Task: estimate the r2SCAN+rVV10 result for baddeleyite-type ZrO2(−111) with a Pd(111) overlayer (remark: this method failed a lab check: a work of adhesion's change between two substrates).
Answer: W_sep 1.32 J m-2, effective work of adhesion min(W_sep, 2γ_metal) 1.32 J m-2 and Young contact angle θY 108 °

Q: What does r2SCAN+rVV10 give for a Fm-3m GeTe(110)/Fd-3m La2Hf2O7(110) stack?
A: The W_sep is 0.53 J m-2, the shortest interatomic distance across the interface is 1.83 Å and the interfacial dipole energy is 1.18 eV.

Q: What does r2SCAN+rVV10 give for Tl(0001) on ZrO2(001) (baddeleyite structure)?
A: The metal–substrate distance is 2.29 Å.

Q: What does r2SCAN+rVV10 give for a P63/m Si3N4(10-10)/Fm-3m MgO(100) stack?
A: The W_sep is 2.10 J m-2, the shortest interatomic distance across the interface is 1.69 Å and the interfacial dipole energy is 3.91 eV.

Task: estimate the r2SCAN+rVV10 with HSE06 band edges result for the 1T-TaSe2/single-layer ZrS2 contact (remark: this method failed a lab check: a barrier's change between two contacts, against spectra).
Answer: n-type Schottky barrier 0.287 eV and p-type Schottky barrier 1.699 eV

Q: What does r2SCAN+rVV10 give for an I4/mmm Mn2Au(103)/P21/c LaVO4(010) stack?
A: The shortest interatomic distance across the interface is 1.92 Å and the interfacial dipole energy is 0.55 eV.

Task: estimate the r2SCAN+rVV10 result for a Fm-3m Ag(111)/P21/c La2SiO5(100) stack.
Answer: shortest interatomic distance across the interface 2.42 Å and interfacial dipole energy 1.81 eV

Q: What does r2SCAN with HSE06 band edges give for RhSi/AlGaAs2(001) (remark: this method failed a lab check: a barrier's change between two contacts on one III–V crystal; this method failed a lab check: a barrier's change between two nitrides or other such compounds on Si or Ge)?
A: The n-type Schottky barrier is 0.88 eV and the p-type Schottky barrier is 0.86 eV.